Calculated properties

Task: estimate the DFT (PBE) result for FeCo2Ni4Au in Pmm2 (biaxial ε∥ = +1%, (100) plane).
Answer: density of states within about 0.2 eV of the Fermi energy 1.005 states/eV per atom, spin polarization around the Fermi energy -68.29 % and highest spin moment of any atom 2.691 Bohr magnetons